First-principles data

- ordered Cd0.2Zn0.8Se [R3m, #160]: GGA-PBE cell length a 4.107 Å, length of lattice vector c 50.62 Å, density ρ 5.180 g/cm3, average nearest-neighbour interatomic distance 2.493 Å, min. internuclear distance 2.470 Å
- Sn2GeSiO8 [Cmm2], neutral O vacancy (site 3 of 4), 24-atom cell, from the pure elements: MACE-MPA-0 (machine-learned potential) defect formation enthalpy ΔHf 3.90 eV